First-principles data

HSE06 ΔSCF on r2SCAN+rVV10 geometries predicts that a Cl atom (bonded to Hf of the surface) of intact adsorbed SiH3Cl on hydroxylated monoclinic HfO2(-111), with 2.3 terminal OH and 2.3 bridging OH per nm² (coverage 0.76 per nm²) (remark: its lab check passed, but had no case like this; partly dissociated, with a bond stretched by over 18%; at best metastable, as a reacted form is lower) has a BE(Cl 2p3/2) relative to E_vac of the surface prior to adsorption (single-line experimental calibration) of 203.38 eV.
PBEsol ΔSCF on r2SCAN+rVV10 geometries gives a Cl atom (bonded to Si; Cl-Si 2.11 Å; one of 3 alike) of intact adsorbed SiCl4 on (NH2 + H)/Si(100)-(2×1) (one pair per dimer, all NH2 on one side of the row) (areal coverage of 0.85 per square nanometer) (remark: its lab check passed, but had no case like this) a BE(Cl 2p3/2) relative to E_vac of the surface prior to adsorption (single-line experimental calibration) of 203.60 eV.
PBEsol ΔSCF on r2SCAN+rVV10 geometries predicts that a Cl atom (bonded to 3 Y of the surface) of reacted HfCl4 (split into Cl3Hf (on O and Y) and Cl (on Y)) on hydroxylated bixbyite Y2O3(111) substrate with 3.1 × 10¹⁴ bridging OH groups/cm² (areal coverage of 0.52 per square nanometer) (remark: its lab check passed, but had no case like this; other products may be lower) has a BE(Cl 2p3/2) relative to E_vac of the surface prior to adsorption (single-line experimental calibration) of 202.09 eV.
PBEsol ΔSCF on r2SCAN+rVV10 geometries gives a Cl atom (in Cl3Zr; bonded to Zr; one of 3 alike) of the adsorbed product of the step Si-H* + ZrCl4 → Si-ZrCl3* + HCl on Si0.5Ge0.5(100)-(2×1), with one H on each dimer atom (coverage 0.82 per nm²) (remark: its lab check passed, but had no case like this; one random arrangement of the alloy; the product may have lower forms) a BE(Cl 2p3/2) relative to E_vac of the surface prior to adsorption (single-line experimental calibration) of 203.94 eV.
HSE06 ΔSCF on r2SCAN+rVV10 geometries gives a Cl atom (bonded to Mo; accepting an H bond from O; one of 4 alike) of intact adsorbed MoOCl4 on hydroxylated (001) surface of anatase TiO2 with 4.7 terminal OH groups per nm² (areal coverage of 0.78 per square nanometer) (remark: its lab check passed, but had no case like this; the real surface's full reconstruction is left out) a BE(Cl 2p3/2) relative to E_vac of the surface prior to adsorption (single-line experimental calibration) of 204.46 eV.
r2SCAN ΔSCF on r2SCAN+rVV10 geometries gives a Cl atom (bonded to 2 La of the surface) of reacted Si2Cl6 (split into Cl4Si2 (on La and O) and 2 × Cl (on La)) on clean h-La2O3(0001) surface (areal coverage of 0.83 per square nanometer) (remark: its lab check passed, but had no case like this; other products may be lower; a little less sure, as it converged slowly) a BE(Cl 2p3/2) relative to E_vac of the surface prior to adsorption (single-line experimental calibration) of 202.16 eV.
r2SCAN ΔSCF on r2SCAN+rVV10 geometries gives a Cl atom (bonded to Mo, and to Ge of the surface; one of 4 alike) of intact adsorbed MoOCl4 on bare Ge(100) in the p(2×2) buckled-dimer reconstruction (areal coverage of 0.78 per square nanometer) (remark: its lab check passed, but had no case like this; at best metastable, as a reacted form is lower) a BE(Cl 2p3/2) relative to E_vac of the surface prior to adsorption (single-line experimental calibration) of 203.94 eV.
PBEsol ΔSCF on r2SCAN+rVV10 geometries gives a Cl atom (bonded to Zn of the surface; accepting 2 H bonds from O) of reacted MoO2Cl2 (split into ClHMoO3 (with OH from the slab, with no bond to the surface) and Cl (on Zn)) on hydroxylated w-ZnO(10-10), 3.0 OH_t + 3.0 OH_b + 3.0 H2O per nm² (areal coverage of 0.75 per square nanometer) (remark: its lab check passed, but had no case like this; other products may be lower) a BE(Cl 2p3/2) relative to E_vac of the surface prior to adsorption (single-line experimental calibration) of 203.31 eV.
r2SCAN ΔSCF on r2SCAN+rVV10 geometries gives a Cl atom (in a molecule with no bond to the surface; bonded to Hf; one of 2 alike) of intact adsorbed HfCp2Cl2 on SiO2(101) (α-cristobalite, single SiOH: 4.9 nm⁻²) (areal coverage of 0.61 per square nanometer) (remark: its lab check passed, but had no case like this) a BE(Cl 2p3/2) relative to E_vac of the surface prior to adsorption (single-line experimental calibration) of 204.27 eV.
PBEsol ΔSCF on r2SCAN+rVV10 geometries gives a Cl atom (in Cl2Sn; bonded to Sn, and to Si of the surface; one of 2 alike) of reacted SnCl4 (split into Cl2Sn (on Co and Si) and 2 × Cl (on Co and Si)) on bare CoSi2(111), ending in a Si-Co-Si trilayer (coverage 0.91 per nm²) (remark: its lab check passed, but had no case like this; other products may be lower) a BE(Cl 2p3/2) relative to the Fermi edge with single-line experimental calibration of 198.70 eV.
HSE06 ΔSCF on r2SCAN+rVV10 geometries gives a Cl atom (bonded to Si, and to Al of the surface; Cl-Si 2.34 Å, Cl-surface Al 2.33 Å; one of 2 alike) of intact adsorbed SiCl4 on AlN(0001) surface with three F atoms per four surface Al atoms (areal coverage of 1.00 per square nanometer) (remark: its lab check passed, but had no case like this; the slab has an unscreened polarization field; the slab's own field lowers the top's lines by roughly 0.55 eV against the substrate's; at best metastable, as a reacted form is lower; a bond of the surface opens) a BE(Cl 2p3/2) relative to E_vac of the surface prior to adsorption (single-line experimental calibration) of 206.06 eV.
PBEsol ΔSCF on r2SCAN+rVV10 geometries predicts that a Cl atom (bonded to 3 W of the surface; one of 2 alike) of reacted SOCl2 (split into S (on W), O (on W) and 2 × Cl (on W)) on uncovered (110) face of tungsten (areal coverage of 0.88 per square nanometer) (remark: its lab check passed, but had no case like this; other products may be lower) has a BE(Cl 2p3/2) relative to the Fermi edge with single-line experimental calibration of 199.67 eV.
PBEsol ΔSCF on r2SCAN+rVV10 geometries predicts that a Cl atom (bonded to Si; Cl-Si 2.04 Å; one of 2 alike) of intact adsorbed Si2Cl6 on pristine monoclinic ZrO2(-111) (areal coverage of 0.75 per square nanometer) (remark: its lab check passed, but had no case like this; at best metastable, as a reacted form is lower) has a BE(Cl 2p3/2) relative to E_vac of the surface prior to adsorption (single-line experimental calibration) of 204.77 eV.
PBEsol ΔSCF on r2SCAN+rVV10 geometries gives a Cl atom (in Cl4Mo; bonded to Mo, and to Ir of the surface; Cl-Mo 2.81 Å, Cl-surface Ir 2.40 Å) of reacted MoCl5 (split into Cl4Mo (on Ir and O) and Cl (on Ir)) on Ir(111) with one fcc-bound O atom per four top-layer Ir atoms (2×2 periodicity) (areal coverage of 0.98 per square nanometer) (remark: its lab check passed, but had no case like this; other products may be lower) a BE(Cl 2p3/2) relative to the Fermi edge with single-line experimental calibration of 197.67 eV.
r2SCAN ΔSCF on r2SCAN+rVV10 geometries gives a Cl atom (bonded to W, and to 2 Ru of the surface) of intact adsorbed WOCl4 on (2×2)-O_hcp/Ru(0001) at θ_O = 0.25 (areal coverage of 0.99 per square nanometer) (remark: its lab check passed, but had no case like this; at best metastable, as a reacted form is lower) a BE(Cl 2p3/2) relative to the Fermi edge with single-line experimental calibration of 198.91 eV.